Calculated properties

C15 NbCo₂ [Fd3̄m, #227]; PBE (remark: doubtful); net moment 0.02 μB/atom
RhCo [Fd3̄m, #227]; LDA; net moment 0.94 μB/atom
LiFeTaO₄ [P4₁22, #91]; PBE+U; net moment 0.00 μB/atom
VS₂, two-dimensional crystal, cell parameters taken from TaS₂; PBEsol; net moment 0.28 μB/atom
CsCrTa₂O₇ [Pmc2₁, #26]; r2SCAN; net moment 0.27 μB/atom
2H-AgNiO₂ [P6₃/mmc, #194], cell parameters taken from AuNiO₂; PBE; net moment 0.23 μB/atom
Ni, +1.6% uniaxial deformation along [001], cell otherwise fixed; PBE; net moment 0.64 μB/atom; vs experimental value: unstrained Ni (Fm-3m): saturation moment per atom 0.6 μB (bulk value)
Mo₃CrN₄ [C2/m, #12], +1% uniaxial deformation along [0001]; PBEsol; net moment 0.00 μB/atom
CrN [I4/mmm, #139], -2.4% uniaxial deformation along [110]; PBE; net moment 0.00 μB/atom
GeMn2O4 [Fd-3m]; PBE (remark: not the ground state); net moment 1.41 μB/atom
LiVF3 [R-3], -4.5% biaxial strain in the (0001) plane, other dimensions held; WC; net moment 0.00 μB/atom
K2Ni6O7 [P42/mnm]; r2SCAN; net moment 0.00 μB/atom
RbSi₃VO₉ [P6̄c2, #188]; PBE+U; net moment 0.00 μB/atom
LaTiFe₄Si₄ [C2/m, #12]; PBE; net moment 0.05 μB/atom
Mo₃VS₄Se₄ [P3m1, #156], (0001) in-plane biaxial strain of -0.5%; PBE+D3(BJ); net moment 0.07 μB/atom
FePtNi2 [Pmma], +3% biaxial strain in the (100) plane; PBEsol; net moment 1.18 μB/atom
Ba₂CuFe₂O₅ [Immm, #71]; PBE+U; net moment 0.00 μB/atom
Ir3Co7 [P3m1], at 10 GPa; rev-vdW-DF2; net moment 1.11 μB/atom
FeMgO₂ [C2/m, #12]; LDA (remark: not the ground state); net moment 0.00 μB/atom
TaMnGe₄ [C2/m, #12], +1.2% uniaxial deformation along [010]; PBEsol; net moment 0.19 μB/atom
HfVTi₂O₈ [Cmmm, #65], +1.6% uniaxial deformation along [100]; LDA+U; net moment 0.08 μB/atom
FeNbS₂Se₂ [P6̄m2, #187]; r2SCAN; net moment 0.33 μB/atom
FePtNi [P3m1, #156], cell parameters taken from FeCoNi; SCAN; net moment 1.22 μB/atom
HfVS₂Se₂, two-dimensional crystal; PBEsol; net moment 0.17 μB/atom